DFT results

[DFT-r2SCAN] PdFe3N in Pm-3m: largest atom-resolved magnetic moment = 2.70 Bohr magnetons, volume magnetization μ0M = 1.80 T, abs((N_↑ − N_↓)/(N_↑ + N_↓)) at EF = 80 %, energy advantage of parallel spin alignment over the best alternative arrangement = 115 meV per magnetic atom